La2O2ICl [P4mm] / DFT (r2SCAN) / hole effective mass mh* in the (001) plane: 0.85 m0 / hole mass parallel to the c-axis: 3.8 m0
Li4CoO4 [P-1] / r²SCAN+U / mh* (5° from a): 2.9 m0 / hole effective mass at 6 degrees from the direction perpendicular to the ab plane: 18 m0 / mh* (15° from b*): 35 m0
C4H6N2O4 [P-1] / r²SCAN+rVV10 / hole mass 19° off [11−1]: 2.8 m0 / hole mass 18° off [1−1−1]: 4.1 m0
KSbBrF3 [P-1] / DFT (r2SCAN) / effective mass of holes at 10° to the b-axis: 2.2 m0 / mh* (5° from a): 5.9 m0 / hole effective mass at 3 degrees from the direction perpendicular to the ab plane: 30 m0
C18H32Cl2N12O4Zn [P-1] / r²SCAN+rVV10 / mh* (6° from a): 8.9 m0 / mh* (11° from b*): 17 m0 / hole effective mass at 8 degrees from the direction perpendicular to the ab plane: 26 m0
Cs2NaAsO4 [P21/m] / DFT (r2SCAN) / effective mass of holes in the b direction: 3.4 m0 / hole mass 22° off [101]: 13 m0 / hole mass 4° off [10−1]: 34 m0
K8As2Te [Immm] / r²SCAN+rVV10 / a-axis hole mass mh,a: 2.1 m0 / hole mass parallel to the c-axis: 11 m0 / effective mass of holes in the b direction: 14 m0
H4B2O4 [P21/c] / r²SCAN+rVV10 / hole mass 8° off [101]: 4.1 m0 / effective mass of holes in the b direction: 4.4 m0 / hole mass 10° off [10−1]: 22 m0